{"formula": "lanthanum fluoride selenide (LaSeF)", "sg": "P6_3/mmc", "xc": "GGA-PBEsol", "lowest q = 0 optical phonon frequency ν_opt (minus sign if imaginary) [cm-1]": 80.02, "average lattice thermal conductivity at room temperature [W m-1 K-1]": 5.147, "κL (⊥ c, 300 K) [W m-1 K-1]": 5.380, "lattice thermal conductivity κL along c at room temperature [W m-1 K-1]": 4.681, "average lattice thermal conductivity of the isotopically pure crystal at room temperature [W m-1 K-1]": 5.269}
{"formula": "InGaPBi", "sg": "P3m1", "xc": "r²SCAN+SOC", "V/N [Å³/atom]": 28.7}
{"formula": "La4In4SeS", "sg": "C2/m", "xc": "r2SCAN meta-GGA", "remark": "without LO-TO splitting", "maximum zone-center phonon frequency (no LO-TO splitting) [cm-1]": 192}
{"formula": "ZnZrO3", "sg": "Pnma", "xc": "rigid-ion Morse (force field)", "remark": "without LO-TO splitting", "maximum zone-center phonon frequency (no LO-TO splitting) [cm-1]": 853}